DFT results

rev-vdW-DF2 predicts that Ru(cymene)(chd) adsorbed on Ru(10-11) (chd: 1,3-cyclohexadiene, cymene: p-cymene) (remark: this method missed its lab check on binding energies) has a Gibbs free energy change on adsorption (harmonic) at 200 °C and 10 Pa of -0.62 eV, a Gibbs free energy change on adsorption (harmonic) at 300 °C and 10 Pa of -0.32 eV and a Gibbs free energy change on adsorption (harmonic) at 400 °C and 10 Pa of -0.02 eV.

B2GP-PLYP-D3(BJ)//ωB97X-D3(BJ) predicts that the gas-phase dissociation ZrF4(OMe2) → ZrF3(OMe2) + F (remark: not checked against measurements) has a bond dissociation energy at 0 K of 6.78 eV.

r²SCAN ΔSCF on r²SCAN+rVV10 geometries predicts that a surface Ru atom (bonded to 6 Al and 4 Ru, and to C and S of the adsorbate; 0.2 Å above the adsorbate-free surface's top heavy atom) beside reacted thiophene (rearranged) on bare (110) face of RuAl (adsorbate coverage of 1.00 per nm²) (remark: its lab check passed, but had no case like this; other products may be lower) has a Ru 3d5/2 binding energy shift relative to the substrate peak of 0.65 eV, an initial-state term of ΔEB(Ru 3d5/2) relative to the substrate line of 0.66 eV and a Ru 3d5/2 core-level shift from the substrate line (final-state part only) of -0.01 eV.

RPBE//rev-vdW-DF2 gives the reaction Ta(N(CH3)2)2* → Ta(CH3NCH2)(N(CH3)2)* + H* on N-terminated ε-TaN(10-11) (remark: this method puts whole depositions too far uphill) a reaction energy with each species adsorbed separately of -0.63 eV.

r²SCAN predicts that an extra C atom in amorphous Ta2N (in one cell, at the highest saddle of the easiest endless path, with nearby atoms Ta 1.99, Ta 2.12, Ta 2.21, Ta 2.30, Ta 2.31 Å away) (remark: a learned potential made the glass; no mode is imaginary here, as the unstable one also moves the host) has a lowest of the three local vibrational mode (LVM) frequencies of C in the frozen host of 166 cm⁻¹, a frequency of the second-lowest of the three carbon vibrational modes with the host held fixed of 519 cm⁻¹ and a frequency of the highest of three localized C vibrations with the host held fixed of 786 cm⁻¹.

rev-vdW-DF2//r²SCAN+rVV10 gives the etch step (*O)2Si(OH)2 + H2O(g) + NH3(g) → (*O)Si(OH)3 + *OH + NH3(g) (H2O breaking the Si-O back bond, with NH3 as the proton's relay) on α-quartz SiO2(0001) with a geminal silanol density of 9.7 nm⁻² (in-plane cell area of 1.44 nm²) (remark: not checked against measurements; a better way to the gas may need less) an energy required to desorb the volatile reaction product of 0.40 eV.

r²SCAN-D4/SMD//B3LYP-D4 gives the aqueous cleavage of the Si-N bond of Si(NHSiH3)2F-NHSiH3 (a cluster model of silicon nitride) by acid hydrolysis with H3O⁺ (3 further explicit waters, etchant at 1 mol/L, an alternative to the lowest path found, associative path) (remark: this method missed its lab check; ωB97M-V's Si-N barriers are far below those from measured etch rates) an activation free energy at 25 °C (largest rise from the reactants or any earlier minimum) of 52.9 kJ/mol.

a collision-limit estimate on CCSD(T)//PBE0-D3(BJ) with Lindemann falloff predicts that the gas-phase reaction EtCpH → cyclo[C(CH2)CH2CHCHCH] + CH3 (EtCpH: 1-ethylcyclopentadiene) (remark: not checked against measurements) has a log10(k_max / s⁻¹) at 300 °C in 100 Pa N2, with k_max an upper bound on the rate constant of -7.6.

HSE06-D3(BJ)//r²SCAN+rVV10 predicts that the reaction O-[C3H9Si]* + MoO2Cl2 → O-MoOCl2(O[C3H9Si])* at a full inhibitor layer of (dimethylamino)trimethylsilane (bound by SiMe3(NMe2) + H* → SiC3H9* + C2H7N; 3.4 per nm²), less one molecule per cell, on a-TiO2 with an OH site density of 4.1 sites/nm² (supercell area of 1.46 nm²) (remark: not checked against measurements; one patch of a glass that a learned potential made) has a transition-state level, with the zero of energy at the separated reactants of 0.71 eV, a transition-state energy relative to the adsorbed state of 1.67 eV and an energy of the adsorbed products relative to the separated reactants of -0.96 eV.

r²SCAN+rVV10 gives the reaction MoO2Cl2 → MoO2Cl* + Cl* at a full inhibitor layer of aniline (bound by aniline + OH* → C6H6N* + H2O; 4.3 per nm²), less one molecule per cell, on a-InGaZnO4 with an OH site density of 6.9 sites/nm² (supercell area of 1.16 nm²) (remark: not checked against measurements; one patch of a glass that a learned potential made; the slab has a lower form) a transition-state level, with the zero of energy at the separated reactants of -0.12 eV, a transition-state energy relative to the adsorbed state of 0.99 eV and an energy of the adsorbed products relative to the separated reactants of -0.85 eV.

r²SCAN+rVV10 predicts that Ge-doped zinc-blende AlN (18.8% of cation sites) with 6.25% compensating cation vacancies (stress-free, Al36Ge9N48 SQS supercell, one configuration) (remark: not checked against measurements) has a unit-cell dimension a of 4.380 Å.

r²SCAN+rVV10 gives an N atom (bonded to 2 C and Al, and to Al of the surface) of intact adsorbed Al(NMe2)3 on Al2O3 (amorphous, 7.2 surface OH per nm²) (adsorbate coverage of 0.90 per nm²) (remark: one small patch, and a learned potential made the glass; the surface is metastable, as it has a lower form; at best metastable, as a reacted form is lower; a bond of the surface opens) a bond length d(N-C) of 1.49 Å, a bond length d(N-Al) of 2.01 Å, a N–Al bond length to the surface of 2.01 Å and a height h above the top non-H atom of the adsorbate-free slab of 0.2 Å.

r²SCAN+rVV10 gives the reaction Br(g) → Br(surface) on initially bare NiAl(110), after adsorbing 8.7 Br per nm² (0.92 nm² cell) (remark: this method missed its lab check) an average reaction energy from zero to this coverage of -3.07 eV.

r²SCAN+rVV10 gives SiPh(OMe)3 adsorbed on amorphous HfO2 with 6.7 OH per nm² (intact molecule, surface coverage 0.42 nm^-2) (remark: one small patch, and a learned potential made the glass) a min. d(O–Hf), adsorbate O to surface Hf of 2.39 Å, a largest change in Si-O bond length on adsorption of 0.035 Å and a largest change in C-O bond length on adsorption of 0.019 Å.

harmonic transition-state theory on RPBE//rev-vdW-DF2 predicts that the decomposition of chemisorbed or physisorbed CH3CH to surface-bound CH2CH and H on Al/Sc-terminated Al3Sc(111) has a log10 kf(200 °C) in s⁻¹ of 2.3, a log10 kf(300 °C) in s⁻¹ of 4.2, a log10 kf(400 °C) in s⁻¹ of 5.6 and a log10 of the reverse rate coefficient in s⁻¹ per surface site at 300 °C, for unit coverages of the reacting species of 9.2.

transition-state theory on rev-vdW-DF2//r²SCAN+rVV10 gives the reaction [C4H9S]* + HfCl4 → Cl* + [C4H9S]HfCl3 at a full inhibitor layer of butanethiol (bound by BuSH → C4H9S* + ½ H2; 5.9 per nm²) on clean (110) surface of molybdenum (1.54 nm² supercell, gas pressure 10 Pa) (remark: not checked against measurements; from a constrained structure, not a true saddle; the top may be a constrained point on the way into the layer; with estimated vibrations) a log10 of the net rate per site in s⁻¹ at 150 °C, ignoring competing reactions of -37.6, a log10 of the net rate per site in s⁻¹ at 250 °C, ignoring competing reactions of -30.5 and a log10 of the net rate per site in s⁻¹ at 350 °C, ignoring competing reactions of -25.7.